With r2SCAN meta-GGA, we obtain for the In4Li5(10-10) surface in P-3m1 (8.2 Å film) (remark: doubtful: it includes the strain energy of another functional's geometry) an E_surf of 0.64 J m-2. With DFT (PBEsol), we obtain for the TiZr2HfN2(010) surface in Amm2 (11.4 Å film) an E_surf of 2.44 J m-2. Calculations on the TiHfN2(100) surface in P4/nmm (7.8 Å film) with DFT (PBEsol) (remark: doubtful: it includes the strain energy of another functional's geometry) yield an E_surf of 3.03 J m-2. Calculations on the Ti2ZrHf2N5(110) surface in I4/mmm (8.8 Å film) with PET-MAD-S 1.6 (machine-learned potential) yield an E_surf of 1.36 J m-2.